First-principles data

Calculations on the reaction Ta(NtBu)(NMe2)3 → C10H26N4Ta* + H* (by C-H scission; Ta(NtBu)(NMe2)3 = (tert-butylimido)tris(dimethylamido)tantalum) at a full inhibitor layer of aniline (bound by aniline → C6H6N* + ½ H2; 5.4 per nm²) on bare Cu(111) (1.48 nm² cell, gas at 10 Pa) with transition-state theory on rev-vdW-DF2//r²SCAN+rVV10 (remark: not checked against measurements; a surface atom is drawn up, over an unknown barrier; from a constrained structure, not a true saddle; with estimated vibrations) yield a log10[k(250 °C)/s⁻¹] for the adsorbed precursor state reacting of -17.5.